* (001) AlPd5Te2 surface [I4/mmm, No. 139]: RPBE RPBE adsorption energy of H 0.18 eV
* C7K16N14O2Zn [C2/m, No. 12]: derived from HSE06, and from the study of self-trapping (r²SCAN+rVV10, with the carrier's self-interaction removed), with any spin-orbit correction computed band gap (including any spin-orbit correction) minus the self-trapped hole level depth 2.96 eV